First-principles data

* aluminum nitride, Ti incorporated on the Al sublattice adjacent to Si incorporated on the Al sublattice, charge 0, spin 1, about C1 symmetry, nucleus: Al with 4 N at 1.83 to 1.90 Å, 3.16 Å from the atom with the most spin: DFT-HSE06 (remark: the isotropic part lacks core polarization) ²⁷Al principal hyperfine constant Aii (smallest in magnitude) 10.0 MHz, intermediate-magnitude principal value of the ²⁷Al hyperfine tensor 10.5 MHz, largest-magnitude principal value of the ²⁷Al hyperfine tensor 12.8 MHz